{"compound": "monoclinic PdP4", "space_group": "P21/c", "method": "PBEsol, fully quasi-harmonic", "average linear CTE at 300 K from full quasi-harmonic PBEsol calculations [ppm/K]": 11.3}
{"compound": "cubic La3Te4", "space_group": "I-43d", "method": "DFT-PBEsol", "average linear CTE at 300 K from full quasi-harmonic PBEsol calculations [ppm/K]": 16.7, "degree of compensation of positive thermal expansion by NTE modes at T = 300 K, calculated with PBEsol [%]": 0.0}
{"compound": "tetragonal Hf3Si2", "space_group": "P4/mbm", "method": "PBEsol, fully quasi-harmonic", "average linear CTE at 300 K from full quasi-harmonic PBEsol calculations [ppm/K]": 7.5}
{"compound": "orthorhombic RbOH", "space_group": "Cmc21", "method": "PBEsol, fully quasi-harmonic", "average linear CTE at 300 K from full quasi-harmonic PBEsol calculations [ppm/K]": 72.6}
{"compound": "hexagonal Sc7P3", "space_group": "P63mc", "method": "DFT-PBEsol", "average linear CTE at 300 K from full quasi-harmonic PBEsol calculations [ppm/K]": 14.8, "degree of compensation of positive thermal expansion by NTE modes at T = 300 K, calculated with PBEsol [%]": 0.0}
{"compound": "hexagonal YCuSi", "space_group": "P63/mmc", "method": "DFT-PBEsol", "average linear CTE at 300 K from full quasi-harmonic PBEsol calculations [ppm/K]": 9.2, "degree of compensation of positive thermal expansion by NTE modes at T = 300 K, calculated with PBEsol [%]": 10}
{"compound": "SrNi2P4", "space_group": "Fddd", "method": "DFT-PBEsol", "average linear CTE at 300 K from full quasi-harmonic PBEsol calculations [ppm/K]": 10.7, "degree of compensation of positive thermal expansion by NTE modes at T = 300 K, calculated with PBEsol [%]": 0.0}
{"compound": "rhombohedral Y4Rh9Ge5", "space_group": "R-3m", "method": "DFT-PBEsol", "average linear CTE at 300 K from full quasi-harmonic PBEsol calculations [ppm/K]": 9.9, "degree of compensation of positive thermal expansion by NTE modes at T = 300 K, calculated with PBEsol [%]": 0.0}
{"compound": "hexagonal Zr5CSb3", "space_group": "P63/mcm", "method": "DFT-PBEsol", "average linear CTE at 300 K from full quasi-harmonic PBEsol calculations [ppm/K]": 9.7, "degree of compensation of positive thermal expansion by NTE modes at T = 300 K, calculated with PBEsol [%]": 0.0}
{"compound": "cubic BeAlB", "space_group": "F-43m", "method": "PBEsol, fully quasi-harmonic", "average linear CTE at 300 K from full quasi-harmonic PBEsol calculations [ppm/K]": 9.1}
{"compound": "CsBaOs4P4", "space_group": "P4/mmm", "method": "PBEsol, fully quasi-harmonic", "average linear CTE at 300 K from full quasi-harmonic PBEsol calculations [ppm/K]": 11.0}
{"compound": "hexagonal Hf6IrAl2", "space_group": "P-62m", "method": "DFT-PBEsol", "average linear CTE at 300 K from full quasi-harmonic PBEsol calculations [ppm/K]": 8.7, "degree of compensation of positive thermal expansion by NTE modes at T = 300 K, calculated with PBEsol [%]": 0.0, "absolute value of the thermal pressure coefficient at 300 K (PBEsol) [MPa/K]": 3.14}
{"compound": "orthorhombic ScB2C2", "space_group": "Pmc21", "method": "DFT-PBEsol", "average linear CTE at 300 K from full quasi-harmonic PBEsol calculations [ppm/K]": 4.8, "degree of compensation of positive thermal expansion by NTE modes at T = 300 K, calculated with PBEsol [%]": 0.0}
{"compound": "orthorhombic LuNiCd5", "space_group": "Cmcm", "method": "DFT-PBEsol", "average linear CTE at 300 K from full quasi-harmonic PBEsol calculations [ppm/K]": 22.6, "degree of compensation of positive thermal expansion by NTE modes at T = 300 K, calculated with PBEsol [%]": 0.0, "mismatch of mean αL(300 K) with 21 × 10⁻⁶ K⁻¹ (DFT-PBEsol) [ppm/K]": 1.5}
{"compound": "orthorhombic HoPd5Ge3", "space_group": "Amm2", "method": "DFT-PBEsol", "average linear CTE at 300 K from full quasi-harmonic PBEsol calculations [ppm/K]": 15.6, "fraction of the positive contribution to thermal expansion canceled by modes with negative Grüneisen parameters at 300 K (PBEsol) [%]": 0.0}
{"compound": "cubic TaZn2", "space_group": "Fd-3m", "method": "DFT-PBEsol", "average linear CTE at 300 K from full quasi-harmonic PBEsol calculations [ppm/K]": 11.3, "fraction of the positive contribution to thermal expansion canceled by modes with negative Grüneisen parameters at 300 K (PBEsol) [%]": 0.0}